Computed values

Q: What does PBEsol give for randomly placed Ni atoms on Ru sites in RuAl (space group Pm-3m) (11.8 per 100 lattice sites, or 24% of the Ru sites)?
A: The shortest Ni–Ni distance is 2.89 Å, the closest Ni···Ru contact is 2.87 Å, the closest Ni···Al contact is 2.51 Å, the shortest Ru–Ru distance is 2.93 Å, the closest Ru···Al contact is 2.47 Å and the shortest Al–Al distance is 2.91 Å.